Computed values

When the (210) surface of Mg3Hg12RuS16 [Fmm2] is calculated with r2SCAN+rVV10 (remark: perhaps lowered by a distortion), the surface energy σ is 0.50 J/m².
We ran r2SCAN on AgGd2Os [P4/mmm, no. 123] and found that its ρ is 11.38 g/cm3, its signed distance to the hull of all other phases (positive above) is 4 meV atom⁻¹, its atomization energy per atom is 5.00 eV/atom and its Fermi-level density of states is 0.49 per eV per atom.
We ran r2SCAN on AuIr7N16 [P1, no. 1] and found that its total magnetic moment per atom is 0.00 μ_B/atom.
When stannite CdCu2SiTe4(001) surface [I-42m, no. 121] is calculated with HSE06, as a correction to r2SCAN+rVV10, the HSE06 ionisation potential (IP) is 4.94 eV and the EA (HSE06) is 3.65 eV.
When As16BMg8Sn7 [I-4, no. 82] is calculated with HSEsol, the calculated energy band gap is 0.00 eV.
We ran r2SCAN on Au3In5La2(132) surface [Cmc2_1, no. 36] (remark: on the In side of (132), N next to La, H to Au and La) and found that its r2SCAN NH3* dissociation barrier is 1.12 eV, its kinetic barrier to dissociative adsorption of NH3 gas with the r2SCAN meta-GGA is 0.08 eV, its r2SCAN dissociative adsorption energy of NH3 (adjacent fragments) is -0.29 eV and its TS energy for NH3 bond scission calculated with the r2SCAN meta-GGA is 0.083 eV.
When MgHgCd2S4 [I-42m] is calculated with HSE06, the calculated smallest direct gap is 2.17 eV, the calculated energy gap including spin-orbit interaction is 2.16 eV, the ρ is 4.83 g/cm3 and the signed distance to the hull of all other phases (positive above) is 8 meV atom⁻¹.
In the lab, Ni5Si3 (phase not stated) shows a Young's modulus of 176.58 GPa. When Ni5Si3 [P63/mcm] is calculated with r2SCAN, the G-modulus is 66 GPa and the Young's modulus of elasticity is 176 GPa.
When Ag16Cd8CuO32Si7 [P1, no. 1] is calculated with r2SCAN, the bulk modulus is 75 GPa.
We ran HSE06 on AgGaMg2S4 [I-42m, no. 121] and found that its calculated smallest direct gap is 3.33 eV, its ρ is 3.31 g/cm3 and its signed distance to the hull of all other phases (positive above) is 5 meV atom⁻¹.
When lautite (AsCuS) is calculated with HSE06, the calculated energy band gap is 0.58 eV.
We ran r2SCAN on a neutral O vacancy in Sr2Ga2O5 [Pbca] and found that its change in net magnetic moment per vacancy is 0.00 μB.